DFT results

bare monoclinic-phase ZrO$_{2}$ (-111) substrate, O atom (bonded to C, and to Zr of the surface; one of 2 alike) of intact adsorbed CO2, adsorbate coverage of 0.75 per nm² | PBEsol ΔSCF on r²SCAN+rVV10 geometries (remark: its lab check passed, but had no case like this) | O 1s BE (vs. E$_{vac}$ of the adsorbate-free surface, one-point calibration to experiment): 536.52 eV | ΔE$_{B}$(O 1s) relative to the substrate line: 1.18 eV